Simulation summary

Al(CH3CH(CH2)CH3)3 adsorbed on Al/Ni-terminated NiAl(110) precovered with 1.8 CH2CHCH2 per nm², lateral cell area: 1.64 nm² by rev-vdW-DF2 (remark: this method missed its lab check on clean surfaces) → surface binding energy of the adsorbate, Eb (negative if bound) -1.39 eV